Formula  Space group  System  Functional  Remark  Result
surface reaction Al(CH3CH(CH2)CH3)I(ads) → AlI(ads) + CH3CH(CH2)CH3(ads) on Al-terminated γ-TiAl(110)  -  -  harmonic transition-state theory on RPBE//rev-vdW-DF2  -  log10 of the forward rate constant in s⁻¹ (200 °C) 8.0; log10 of the forward rate constant in s⁻¹ (300 °C) 8.8; log10 of the forward rate constant in s⁻¹ (400 °C) 9.3; log10 of the backward rate constant in s⁻¹ (300 °C, per site at unit coverages) 10.1
polar orthorhombic (Pca21) ZrO2 with Se on 1.56% of the anion sites  -  stress-free, Zr32O63Se cell  r2SCAN+rVV10  -  effective coordination number of Zr 6.7; mean bond length of Zr 2.152 Å; effective coordination number of O 3.4; mean bond length of O 2.149 Å; effective coordination number of Se 3.5; mean bond length of Se 2.543 Å
Br-covered Ge(001)-2×1  -  reaction H2(g) + Br* → H* + HBr(g) (exchange with a surface group; the two bonds swap partners) at a surface Ge atom, 2.56 nm² cell  r2SCAN+rVV10  -  zero-point correction to the activation barrier (from the adsorbed state) 0.04 eV; zero-point correction to the transition-state energy (relative to the separated reactants) 0.07 eV; zero-point correction to the adsorption energy before reaction 0.03 eV; zero-point correction to the reaction energy (from the separated reactants to the separated products) 0.06 eV
aqueous oxidation of the Si-Si bond of SiH3-SiH3 (a cluster model of silicon) by H2O2 with NH3  -  3 further explicit waters, etchant at 1 mol/L, its parts already together, an alternative to the lowest path found, multistep oxidation  r2SCAN-D4/SMD//B3LYP-D4  this method missed its lab check  Gibbs energy barrier at 25 °C (largest rise from the reactants or any minimum reached first) 56.5 kJ/mol
bare Co(0001)  -  reaction HfCl4 → HfCl4* (between the inhibitors) at a full inhibitor layer of (dimethylamino)trimethylsilane (bound by SiMe3(NMe2) → SiC5H14N* + ½ H2; 2.0 per nm²), 1.47 nm² cell  optB88-vdW//r2SCAN+rVV10  not checked against measurements; the inhibitors move aside, over an unknown barrier; the top may be a constrained point on the way into the layer  transition-state energy (relative to the separated reactants) -0.71 eV; activation barrier (from the adsorbed state) 0.07 eV
heavily tantalum-doped β-Ga2O3 (C2/m) with dopants occupying 4.17% of the gallium sites (1.6×10²¹ atoms/cm³)  -  ordered neutral dopants, site CN = 6 (O neighbors), undoped-host lattice (r2SCAN), w/o SOC  HSE06 on r2SCAN geometries  not checked against measurements  band velocity relative to the undoped band's (corrected for the array's band folding, at the Fermi surface) 1; spectral weight kept by the unfolded band (at the Fermi surface) 96 %; share of the band on Ta (at the Fermi surface) 1.5 %; share of the band on the replaced atom before doping (at the Fermi surface) 2.1 %
W/W5Si3/W sandwich with bcc (110) leads and ~10 Å of melt-quenched W5Si3  -  3-sample average of small cells, stacking order bottom to top, parallel close-packed rows  r2SCAN + Landauer transport  this method missed its lab check on sharp joins of pure metals; a learned potential made the glass; the film has at least partly crystallized  specific resistance 3.56 fΩ m²
CuInP2S6-type monolayer of CuInP2Se6  -  relaxed from a polar start, dipole pointing up  r2SCAN+rVV10  not checked against measurements; another form is lower than the polar one  valence band maximum relative to the vacuum above (at Γ) -5.605 eV; conduction band minimum relative to the vacuum above (at Γ) -4.194 eV
Ru(0001)-(1×1)-H with H in all fcc hollows  -  C atom (in C4H10AlO; bonded to 3 H and C; one of 2 alike) of reacted AlMe2(OiPr) (split into C4H10AlO (on Ru) and CH4 (with H from the slab, with no bond to the surface)), coverage 0.99 × 10¹⁴ cm⁻²  PBEsol ΔSCF on r2SCAN+rVV10 geometries  not checked against measurements; other products may be lower; the hole is probably overscreened in this small cell  core-level C 1s binding-energy shift (relative to C bonded to 3 H and C in gaseous AlMe2(OiPr), after adding the adsorbate-free surface's work function) -0.64 eV
1H-NbS2 monolayer, free-standing, with one top-side S point vacancy and one Sc atom  -  -  r2SCAN+rVV10 on rev-vdW-DF2 geometries  this method missed its lab check; noisy, as this method makes the sheet falsely magnetic  energy relative to the free atom (at the transition state for passing through) -3.72 eV; energy relative to an adatom on the pristine sheet (at the transition state for passing through) 2.96 eV
monoclinic hafnium oxide  P21/c  Ir_Hf center, spin magnetic moments of 0 and 1 μB in charge states -5 and -6, respectively, metastable in charge state -5  r2SCAN meta-GGA  the same atoms are lower as another defect; an unsure charge correction; one charge would lose its carrier to a band; from an extrapolated curve; such values missed their lab check  relaxation energy (charge -6, from the geometry of charge -5) 1.33 eV; Huang Rhys factor (charge -6, from the geometry of charge -5) 53
rearranged form of amorphous Al2O3 with OH, after adsorbing 1.8 HF per nm²  -  removal of one surface atom as H2O(g), 1.11 nm² cell  r2SCAN+rVV10  not checked against measurements; a rebuilt layer, which a real surface needn't reach; an upper bound; one patch of a glass that a learned potential made  removal energy (at the easiest site found, with any ligands taken from the surface) 0.78 eV
amorphous 3:2:1 indium-gallium-zinc oxide  -  O atom (bonded to 3 In and 1 Ga; 3.33 Å from the defect) at an O vacancy holding one H (charge -1; as H on metal; the missing O was bonded to 2 In and 2 Ga; nearest metals In at 2.0 Å, In at 2.3 Å, Ga at 2.3 Å, Ga at 2.3 Å and In at 2.9 Å)  r2SCAN meta-GGA  not checked against measurements; a learned potential made the glass; it may ionize in a larger cell; metals trap two of the electrons, and in HSE06 such forms are almost never as stable as charge +1; without the cell's charged background, about 0.2 eV higher per unit of positive charge; with the core hole its sign may differ  initial-state O 1s binding-energy shift (relative to its element's mean in the defect-free film) 0.09 eV; initial-state O 1s binding-energy shift (relative to the same atom without the defect) -0.11 eV
gas-phase reaction SbH2(iBu) → SbH2 + iBu  -  -  ωB97M(2)//PBE0-D3(BJ)  -  bond dissociation enthalpy at 298 K 235.1 kJ/mol
monoclinic (P21/c) ZrO2 with Mg on 3.12% of the cation sites and compensating vacancies on 1.56% of the O sites  -  clamped to the polar phase's (001) plane at -1% biaxial strain, in its own lowest orientation, one quasi-random Zr31MgO63 cell  r2SCAN+rVV10  -  effective coordination number of Mg 5.7; mean bond length of Mg 2.102 Å; effective coordination number of Zr 6.6; mean bond length of Zr 2.128 Å; effective coordination number of O 3.4; mean bond length of O 2.128 Å
gaseous RhF(CO)3  -  name: tricarbonylfluororhodium  binary-encounter-Bethe (BEB) theory on Hartree-Fock orbitals with an ωB97M-V threshold  not checked against measurements; Hartree-Fock's electronic state may differ from DFT's  peak total electron-impact ionization cross section 13.1 Å²; electron energy at the peak of the ionization cross section 100 eV
interstitial O in non-crystalline In-Zn oxide of metal ratio In:Zn = 1:5  -  site that forms a peroxide in charge state 0, with one O bonded to Zn at 2.05 Å and In at 2.39 Å and the other to Zn at 2.03 and 2.22 Å  DD-PBE0  a learned potential made the glass; not checked against measurements, and a related check on crystals missed; a single hole may be bound too weakly; one site in one model  effective correlation energy U -1.08 eV
SiF3N(CH3)2* → N(CH3)2* + SiF3* on Si-terminated TaSi2(10-12)  -  -  RPBE//rev-vdW-DF2  -  energy of the transition state relative to the gas-phase reactant 0.92 eV
V_O near the nitrided SiO2/polar-face 4H-SiC interface  -  defect 5.5 Å deep in amorphous SiO2 from interface no. 1, nitridated SiO2 on the Si face of (0001) 4H-SiC, at a site bound to 2 Si  HSE06 hybrid DFT  one site in one model  net spin moment (charge state +2) 0.00 μB; shortest distance across the vacancy, Si-Si (charge state +2) 5.12 Å
gas-phase dissociation WMe4 → WMe3 + CH3  -  -  ωB97M-V//ωB97X-D3(BJ)  not checked against measurements  bond dissociation energy at 0 K 3.00 eV
adsorbed SiBr3CH3 on Mo(110)  -  -  detailed balance with unit sticking on optB88-vdW//rev-vdW-DF2  the same calculation in rev-vdW-DF2 missed its lab check on binding energies  log10 of the desorption rate constant in s⁻¹ (200 °C) 5.8; log10 of the desorption rate constant in s⁻¹ (300 °C) 7.6; log10 of the desorption rate constant in s⁻¹ (400 °C) 8.8
interstitial H in amorphous InGaZnO4 of low density (4.75 g/cm³)  -  mean over sites, Fermi level at the conduction band minimum, against ½H2  HISS  a learned potential made the glass; not checked against measurements  formation energy (charge +1) -0.21 eV; formation energy (charge -1, counting only the hydride at -1) 0.39 eV
amorphous Ta54Si36C10  -  melt-quenched, atoms at rest  LDA + Kubo-Greenwood on PBEsol geometries  the same calculation in r2SCAN missed its lab check on glasses; a learned potential made the glass  residual resistivity 176 μΩ cm
fluorinated β-Ga2O3(010), with 2.9 terminal F and 8.7 bridging F per nm²  -  band of the Ga-F stretch of F bonded to Ga (4 modes per cell), 1.4 nm² cell  rev-vdW-DF2  not checked against measurements  infrared intensity (per cell, field normal to the surface) 120 km/mol
interstitial O in amorphous In-Ga oxide (In:Ga = 1:2)  -  at a site where it rests at charge 0 as a peroxide ion, with O bonded to Ga at 1.95 Å, In at 2.31 Å, In at 2.54 Å, and O bonded to In at 2.19 Å, In at 2.22 Å, In at 2.49 Å  HSE06 (relaxed in HSE06)  a learned potential made the glass; not checked against measurements, and a related check on crystals missed; the RPA puts such levels lower in energy; one site in one model  transition level below conduction band (0/-2) 1.44 eV
amorphous Si3N4 surface with 4.3 NH2 nm⁻² and 4.3 NH nm⁻²  -  reaction N-H* + PH2(tBu) → N-PH(tBu)* + H2 (PH2(tBu) = (tert-butyl)phosphine), 10 Pa gas pressure, 1.16 nm² cell  transition-state theory on r2SCAN+rVV10  this method missed its lab check on sticking probabilities; its edge-sharing tetrahedra may be unusually reactive; one patch of a glass that a learned potential made; the slab has a lower form; with estimated vibrations  log10 of the net rate per site in s⁻¹, ignoring competing reactions (150 °C) -22.5; log10 of the net rate per site in s⁻¹, ignoring competing reactions (250 °C) -18.5; log10 of the net rate per site in s⁻¹, ignoring competing reactions (350 °C) -15.7; log10 of the net rate per site in s⁻¹, ignoring competing reactions (450 °C) -13.7
α-cristobalite SiO2(101) with 4.9 single silanols per nm²  -  C atom (in C4H10AlO4; bonded to H, O and 2 C) of the adsorbed product of the step O-AlMe(OiPr)* + O3 → O-Al(OiPr)(OOOMe)* (earlier: AlMe2(OiPr) monomer binds at O-H and loses Me as CH4), coverage 0.61 per nm²  HSE06 ΔSCF on r2SCAN+rVV10 geometries  not checked against measurements; the product may have lower forms  core-level C 1s binding-energy shift (relative to C bonded to H, O and 2 C in gaseous AlMe2(OiPr)) 0.06 eV
reaction AlCl* → Al* + Cl* on the Al/Sc-terminated Al3Sc(111) surface  -  -  rev-vdW-DF2  -  Al-Cl distance in the transition state (breaking bond) 2.91 Å; magnitude of the transition state's imaginary frequency (rigid slab) 70 cm-1; net Bader charge on the adsorbate in the transition state -0.47 e; zero-point correction to the forward barrier -0.02 eV
MoSi2 (molybdenum disilicide)  -  surface step with line direction [1-11] on the (110) plane, C11b structure, unreconstructed, one layer high, from the vicinal (4 3 -1) surface with terraces 13.7 Å wide, lowest-energy edge termination in PBEsol at midway chemical potentials, whose least coordinated atom is Si with 5 neighbours, stoichiometric  DFT (PBEsol)  -  lowering of the step energy by relaxation (per period) 122 meV; number of missing neighbours per period (within 3.13 Å, beyond the terraces') 4; step period 4.52 Å; step height 2.26 Å
Σ3 (111)[1-10] symmetric tilt grain boundary in rock-salt TaC  -  -  PBEsol with spin–orbit coupling + Landauer transport  the same calculation in r2SCAN missed its lab check on pure metals' clean boundaries  specific resistance 0.774 fΩ m²; mean electron reflection probability 46.8 %; Landauer conductance per area 0.6040 ×10¹⁵ S/m²
bare C54-TiSi2(001)  -  Cl atom (in Cl2Si2; bonded to Si; one of 2 alike) of reacted Si2Cl6 (split into Cl2Si2 (on Si and Ti), 3 × Cl (on Ti) and Cl (on Si and Ti)), coverage 0.64 per nm²  PBEsol ΔSCF on r2SCAN+rVV10 geometries  not checked against measurements; the thin slab distorts; the surface is metastable, as it has a lower form; other products may be lower  core-level Cl 2p3/2 binding-energy shift (relative to Cl bonded to Si in gaseous Si2Cl6, after adding the adsorbate-free surface's work function) -3.75 eV
pristine (010) facet of Pnma NiSi (smallest lattice constant b)  -  N atom (bonded to 2 H and N) of intact adsorbed N2H4, coverage 0.89 × 10¹⁴ cm⁻²  RPBE ΔSCF on r2SCAN+rVV10 geometries  not checked against measurements; the thin slab distorts; the surface is metastable, as it has a lower form; at best metastable, as a reacted form is lower  core-level N 1s binding-energy shift (relative to N bonded to 2 H and N in gaseous N2H4, after adding the adsorbate-free surface's work function) -1.37 eV